DFT results

Sr₆Co₄O₁₃ in #12 was studied in HSE06, where its calculated band gap equals 1.9 eV.
ScIrAl in #189 was studied in r2SCAN, where its absorption of a small sphere in water (400 to 700 nm) equals 13 μm²/μm³ and its absorption of a small sphere in water (700 to 1350 nm) equals 5.5 μm²/μm³.
Nb₃B₂As in #194 was studied in r2SCAN, where its permittivity at 633 nm (ε1) equals 8.9 and its permittivity at 633 nm (ε2) equals 20.
Within r2SCAN, Sr₄ZrTi₃O₁₂ in #47 is found to have a gap slope with pressure of 13.3 meV/GPa, a calculated gap slope with log volume of -2.41 eV and a hydrostatic bulk modulus of 181 GPa.